the reaction CH3OH* + F* → CH3O* + HF* on Ir(211) precovered with 12.8 F per nm² (1.09 nm² cell) was studied in optB88-vdW//rev-vdW-DF2 (remark: not checked against measurements; the layer rearranges into a higher form than its reference, and a lower one may exist; an adsorbed state may be short-lived), where its reaction energy with each species adsorbed separately equals 0.73 eV.